RPBE//r²SCAN+rVV10 run on Si(100)-(2×1):H with one H on each dimer atom, etch step H2O2(g) → H2O (near the surface, with no covalent bond to it) + O (on its neighbour Si and the site's own Si), with the surface's Si-Si (the named bond) parted (the first reaction of H2O2 near the Si-Si back bond of (*Si)2SiF2; once the site has reacted with 1 HF), in-plane supercell area: 1.18 nm2 (remark: r2SCAN+rVV10 missed its lab check on barriers; another bond may react more easily) finished: activation energy from the adsorbed state = 0.48 eV, transition-state energy vs. reactants at infinite separation = 0.64 eV, reverse barrier = 5.16 eV, overall activation energy, taken as the largest climb from any state to a later one = 0.64 eV
CCSD(T)//PBE0-D3(BJ) run on gas-phase reaction Fe(CO)4(py) → Fe(CO)3(py) + CO, py: pyridine (remark: a ground state's spin is unsure; a large T1 diagnostic) finished: bond dissociation enthalpy (BDE) at 298 K = 135.9 kJ/mol
optB88-vdW//rev-vdW-DF2 run on the reaction Al(C2H5)3Br* → Al(C2H5)2Br* + C2H5* on Al/Sc-terminated Al3Sc(111) (remark: the same calculation in rev-vdW-DF2 missed its lab check; DFT didn't follow the whole path) finished: activation energy from the adsorbed reactant = 0.38 eV
ωB97M-V/SMD//B3LYP-D4 run on second intermediate species formed as HCl splits the yttrium–oxygen bond of YCl2(H2O)-OY(OH)2(H2O) (a cluster mimicking Y2O3) in aqueous solution, 3 further explicit waters, etchant at 1 mol/L, its parts already together, a path on which the metal first binds the new group; at this point: with the bond whole and a new group other than water on the metal finished: Y(central)–O(leaving) Wiberg index = 0.23, partial charge on the central Y from IAO population analysis = 1.13 e, IAO charge q(O) of the leaving atom = -0.67 e
LAK on r²SCAN geometries run on amorphous In-Ga-O with In:Ga = 1:2, O atom (bonded to 3 Ga at 1.81 to 1.93 Å), quenched sample no. 2, free of defects (remark: such values missed their lab check; a learned potential made the glass) finished: ¹⁷O quadrupole coupling constant (C_Q) = 4.79 MHz
r²SCAN-D4//rev-vdW-DF2 run on the sublimation Ga2(NEt2)2(tBu)2Cl2(s) → Ga2(NEt2)2(tBu)2Cl2(g), molecular crystal, space group P-1, 1 formula unit per primitive cell (remark: the same calculation in rev-vdW-DF2 missed its lab check on differences between like compounds) finished: magnitude of the static lattice energy (vibrations neglected) = 124.9 kJ/mol, Δ_subH at 298 K = 122.0 kJ/mol, D4 dispersion contribution to the static sublimation energy = 81.6 kJ/mol
HSE06 run on interstitial O2 in amorphous Ga-Zn-O (Ga:Zn = 1:2), adjacent to a void, where the 0 charge state is a spin-triplet O2 molecule with one O coordinated to no cation and the other to Zn at 2.48 Å, Fermi energy at the conduction band edge, with respect to gaseous O2 (remark: a learned potential made the glass; not checked against measurements, and a related check on crystals missed; without dispersion; one site in one model) finished: E^f (q = -1) = -0.40 eV
LAK on r²SCAN geometries run on amorphous InGaZnO4, O atom (bonded to 3 In and 1 Zn; 2.75 Å from the defect) at an O vacancy holding two H (charge 0; as two H on metals; the missing O was bonded to 3 In and 1 Ga; nearest metals Ga at 1.7 Å, In at 2.1 Å, In at 2.3 Å, In at 2.6 Å and Zn at 3.4 Å) (remark: such values missed their lab check; a learned potential made the glass) finished: ¹⁷O quadrupole coupling constant (C_Q) = 3.31 MHz
PBEsol + transition-state theory with r²SCAN vibrations run on adatom of tantalum on the CuAl2-type Ta2Si(101) surface terminated by both Si and Ta atoms, unreconstructed surface, lowest-energy termination (remark: the same calculation in r2SCAN missed its lab check on pure metals' adatoms; its lowest form is Ta on Si's site plus Si adatom; a lower path may exist; this ideal face wouldn't be stable in equilibrium) finished: decimal logarithm of the defect diffusivity in cm²/s for surface migration across [-1-11] at 300 °C = -24.7, log10 of the surface mass-transport diffusivity δD (cm³/s) at 100 °C across [-1-11], stoichiometric crystal = -50.4, log10 of the surface mass-transport diffusivity δD (cm³/s) at 300 °C across [-1-11], stoichiometric crystal = -36.6, log10 of the surface mass-transport diffusivity δD (cm³/s) at 400 °C across [-1-11], stoichiometric crystal = -32.7
PBEsol on HSE06 geometries run on Al2O3/Al0.25Ga0.75N(0001), O vacancy (charge 0; 3.9 Å into the amorphous Al2O3 from the interface at the N face (000-1) of Al0.25Ga0.75N; nearest its centre are Al at 1.8 Å, Al at 2.0 Å and Al at 2.1 Å) in a stack (remark: atoms' shifts narrowly missed their lab check; one small model of the interface; the glass has partly ordered) finished: change in O 1s binding energy on introducing the defect (initial-state model, single atom, lower in value of 2 kinds of site 2.6 Å from the defect centre) = 0.03 eV, defect-induced O 1s BE shift without final-state effects (one atom 2.6 Å from the defect center, higher signed value of the 2 site types there) = 0.09 eV, defect-induced initial-state ΔEB(O 1s) for one atom at a distance of 2.8 Å from the defect center = 0.14 eV, defect-induced initial-state ΔEB(O 1s) for one atom at a distance of 2.9 Å from the defect center = -0.09 eV, defect-induced O 1s XPS binding energy shift in the initial-state approximation, averaged over 2 atoms located 3.1 Å from the center of the defect = 0.04 eV, defect-induced initial-state ΔEB(Al 2p) for one atom at a distance of 3.2 Å from the defect center = -0.03 eV
r²SCAN run on gallium nitride, interstitial Zr (Zr_i) diffusion, path: the lowest for long-range travel within one plane, charge +2 (remark: a rival form or path lies close; a doubtful electronic state; not checked against measurements) finished: activation energy for migration under hydrostatic strain, volume change -1.5% = 1.683 eV, activation energy for migration under hydrostatic strain, volume change +1.5% = 1.678 eV, activation energy for migration under -2% biaxial strain in the (001) plane = 1.463 eV, minimum hopping barrier among orientations at ε = -1% under uniaxial stress σ ∥ [100] = 1.627 eV, minimum hopping barrier among orientations at ε = +1% under uniaxial stress σ ∥ [100] = 1.693 eV
r²SCAN+rVV10//rev-vdW-DF2 run on the reaction CH2C(C)C* → CHC(C)C* + H* on Ni(111) (remark: not checked against measurements) finished: reaction energy relative to isolated adsorbed species, without coadsorbate interactions = 0.41 eV
r²SCAN run on amorphous In-Ga-Zn-O (In:Ga:Zn = 1:3:2), O atom (bonded to 3 Ga; 2.62 Å from the defect) at an O vacancy holding one H (charge +1; as H on metal; the missing O was bonded to 3 Ga; nearest metals Ga at 1.7 Å, Ga at 2.0 Å, Ga at 2.2 Å, Ga at 3.5 Å and Ga at 3.5 Å) (remark: not checked against measurements; a learned potential made the glass; without the cell's charged background, about 0.2 eV higher per unit of positive charge; with the core hole its sign may differ) finished: initial-state oxygen 1s core-electron binding energy minus its mean value in the film without defects = 0.19 eV, initial-state oxygen 1s core-electron binding energy minus that of the same atom without the defect = 0.26 eV
r²SCAN+rVV10 run on amorphous Si3N4 with 4.3×10¹⁴ cm⁻² NH2 and 4.3×10¹⁴ cm⁻² NH, (2,4-dimethylpentadienyl)(ethylcyclopentadienyl)ruthenium adsorbed on a full inhibitor layer of acetic acid (bound by AcOH + NH2* → C2H3O2* + NH3; 4.3 per nm²), 1.16 nm² periodic slab model (remark: one patch of a glass that a learned potential made; the slab has a lower form) finished: smallest separation between an Ru atom of the molecule and an H atom of an inhibitor = 2.97 Å, vertical position of the precursor's Ru atom relative to the topmost non-hydrogen atom of the unperturbed layer, positive above = 1.5 Å, Bader charge of the adsorbate = 0.03 e
CCSD(T)//ωB97X-D3(BJ) run on gas-phase proton-transfer reaction GeCl4 + HI → GeCl3I + HCl finished: enthalpy change of the reaction at 298 K = -9.4 kJ/mol
ωB97M-V//ωB97X-D3(BJ) run on gaseous CoH(CO)2, name: dicarbonylhydridocobalt (remark: spin-contaminated) finished: H(1s) character of the hole left by vertical ionisation = 32 %, Co(3d) character of the hole left by vertical ionisation = 28 %, Co(4s) character of the hole left by vertical ionisation = 15 %, C(2p) character of the hole left by vertical ionisation = 9 %, C(2s) character of the hole left by vertical ionisation = 7 %, O(2p) character of the hole left by vertical ionisation = 4 %